Calculated properties

full-Heusler AlFeCo₂, (110) biaxial strain, ε = +1.6%
functional: PBEsol+DMFT
long-time d-shell moment in the paramagnet (maximum over sites): 2.553 Bohr magnetons
highest instantaneous on-site magnetic moment of the d electrons: 2.768 Bohr magnetons

orthorhombic NiSrF₄ (Cmcm, orthorhombic)
functional: SOGGA
remark: doubtful
conduction-band effective mass: 1.53 m₀